Calculated properties

Cs2RbNbOF5(100) slab (I4mm), 6.6 Å film
functional: HSE06
remark: doubtful: the average over energy may be far from the value at the Fermi level itself, and can even change the other way
density of states N(E) averaged over approximately EF ± 0.2 eV: 0.722 states/eV per atom

Ir2CoGe4(001) slab (C2/m), 11.1 Å film
functional: r²SCAN+rVV10
density of states N(E) averaged over approximately EF ± 0.2 eV: 0.470 states/eV per atom

Mn3Ga2Al(100) slab (Cmmm), 7.6 Å film
functional: PBEsol
remark: doubtful
density of states N(E) averaged over approximately EF ± 0.2 eV: 0.708 states/eV per atom
spin polarization near the Fermi level: 4.66 %

YScAs(100) slab (P4/nmm), 10.2 Å film
functional: PBEsol
density of states N(E) averaged over approximately EF ± 0.2 eV: 1.050 states/eV per atom